First-principles data

crystal	case	theory	remark	result
amorphous multicomponent oxide with In, Ga and Zn cations in a mole ratio of 1:3:2	O atom (bonded to 1 In, 1 Ga and 2 Zn; 2.90 Å from the defect) at an O vacancy (charge 0; the missing O was bonded to 1 In, 1 Ga and 1 Zn; nearest metals Zn at 1.5 Å, Ga at 1.6 Å, In at 2.5 Å, Ga at 3.1 Å and Ga at 3.1 Å)	LAK on r2SCAN geometries	such values missed their lab check; a learned potential made the glass	nuclear quadrupole coupling constant C_Q of ¹⁷O -2.43 MHz
single Sb-for-Ru substitution 1.3 Å under the terminating Al plane of RuAl(100)	-	rev-vdW-DF2	metastable, as the impurity lies over 1 eV lower away from the site	perpendicular height of antimony measured from the outermost atoms of the clean surface -1.43 Å; Sb displacement from the ideal lattice site 0.18 Å; d_min(Sb–Ru) 2.73 Å; d_min(Sb–Al) 2.75 Å; q_Bader(Sb) -0.64 e; maximum host-atom displacement 0.36 Å
Co(CO)2(OH2)⁺ + NO⁻ channel in the electron-impact ion-pair dissociation of gas-phase Co(CO)2(NO)(OH2)	-	r2SCAN-D4//ωB97X-D3(BJ)	not checked against measurements	Eth (thermochemical, 0 K) 8.69 eV
amorphous oxide of Ga and Zn in the atomic ratio 1:5	O atom (bonded to 4 Zn; 3.33 Å from the defect) at interstitial H (charge -1; as H on metal; nearest metals Zn at 1.7 Å, Zn at 1.8 Å, Zn at 2.6 Å, Zn at 3.3 Å and Zn at 3.3 Å)	DFT (r2SCAN)	such values missed their lab check; a learned potential made the glass; usually not the lowest form at this charge	nuclear quadrupole coupling constant C_Q of ¹⁷O 1.64 MHz; asymmetry parameter of the nuclear quadrupole interaction 0.35